Within DFT (LDA), the Fe-Co-Pd compound FeCo2Pd (space group P3m1) is found to have a volume of 11.5 Å³ per atom. scandium lithium silver telluride (Sc2LiAgTe4) (space group Ima2) was studied in PET-MAD-S 1.6 (machine-learned potential), where its volume equals 26.9 Å³ per atom.